Formula & Space group & Functional & Volume [Å³/atom] \\
\hline
BaTeSe$_{3}$ & P2$_{1}$/c & r²SCAN+rVV10 & 30.1 \\
K$_{2}$OHCl & P2$_{1}$/m & r2SCAN & 21.0 \\